MnNi5, (10-10)-oriented film, thickness ≈ 7 Å, indexed as {11-20} in the underlying hexagonal cell | r²SCAN | net magnetization: 1.2 μ_B/atom
(100) TaCo2Al5 surface [I4/mmm], 3.9 Å thick layer | HSE | net magnetization: 0.4 μ_B/atom
vanadium trichloride (VCl3) [R-3] | r²SCAN | net magnetization: 0.5 μ_B/atom
VPt2S4Te2 [C2/m] | r²SCAN | net magnetization: 0.2 μ_B/atom
(001) Rh4Co surface [C2/m], 5.6 Å thick layer | DFT-LDA | net magnetization: 0.5 μ_B/atom
(100) NbMn4P2 surface [P42/mnm], 6.7 Å thick layer | GGA-PBEsol (remark: doubtful) | net magnetization: 0.7 μ_B/atom
Y2FeGa6 [Fm-3m], (111) surface, 14.8 Å film | GGA-PBEsol | net magnetization: 0.2 μ_B/atom
(100) LaVNiP2 surface [I-4m2], 3.8 Å thick layer | HSE | net magnetization: 0.4 μ_B/atom
Co12NiPd3 [P-6m2] | r²SCAN | net magnetization: 1.4 μ_B/atom
Hf3MnPd2 [P4mm] | HSE | net magnetization: 0.6 μ_B/atom
(110) RhCoNiAl3 surface [P4mm], 8.2 Å thick layer | GGA-PBEsol | net magnetization: 0.0 μ_B/atom
(001) Gd2ZrO5 surface [Cmcm], 10.9 Å thick layer | HSE | net magnetization: 1.8 μ_B/atom
U2Pt2In [P42/mnm], (100) surface, 7.4 Å film | GGA-PBEsol (remark: doubtful) | net magnetization: 0.5 μ_B/atom
NiCo2Se4 [C2/m], (010) surface, 5.3 Å film | DFT-LDA | net magnetization: 0.1 μ_B/atom
WNi2 [P6/mmm], (10-10) surface, 3.5 Å film | AM05 | net magnetization: 0.4 μ_B/atom
(110) Fr2NaFeCl6 surface [Fm-3m], 11.0 Å thick layer | HSE | net magnetization: 0.5 μ_B/atom
FeCo3Ni2 [C2/m], (110) surface, 9.6 Å film | HSE12s (remark: doubtful: the run may have ended in a false, metastable or unconverged electronic or spin state) | net magnetization: 1.9 μ_B/atom
(100) Sc2MnGe2 surface [P4/mbm], 13.0 Å thick layer | HISS (remark: not the ground state) | net magnetization: 0.9 μ_B/atom
TlCrO2Cl2 [Pmm2], 2D slab, number of layers: 1 | vdW-DF2 | net magnetization: 0.5 μ_B/atom
(110) Cs2TlRuF6 surface [Fm-3m], 13.0 Å thick layer | mBEEF | net magnetization: 0.1 μ_B/atom
(10-10) CoSnF6 surface [R-3], 7.6 Å thick layer | HSE | net magnetization: 0.4 μ_B/atom
MnFe4 [I4/mmm] | GGA-PBEsol | net magnetization: 1.9 μ_B/atom
VPdTe4 [Cm], 2D slab, N = 2 layers | MS0 | net magnetization: 0.2 μ_B/atom
Ba2NiN2 [I4/mmm] | r²SCAN+rVV10 | net magnetization: 0.4 μ_B/atom
TmAuSn [F-43m] | GGA-PBEsol | net magnetization: 0.5 μ_B/atom
(100) MnCu4S5 surface [I-4], 16.2 Å thick layer | vdW-DF2 | net magnetization: 0.1 μ_B/atom
Fe2CoNi3 [P-3m1] | r²SCAN | net magnetization: 1.6 μ_B/atom
IrCoPtAl [P4mm], (110) surface, 7.8 Å film | r²SCAN | net magnetization: 0.6 μ_B/atom
(100) trirutile nickel(II) antimonate surface, 7.0 Å thick layer | HSE | net magnetization: 0.2 μ_B/atom
RbCrVCl6, (11-20)-oriented film, around 9 Å in thickness | SOGGA | net magnetization: 0.7 μ_B/atom
Mn2FePd3Ni3 [R32] | GGA-PBEsol (remark: not the ground state) | net magnetization: 1.4 μ_B/atom
(11-20) KUF6 surface [R-3], 11.5 Å thick layer | GGA-PBEsol | net magnetization: 0.1 μ_B/atom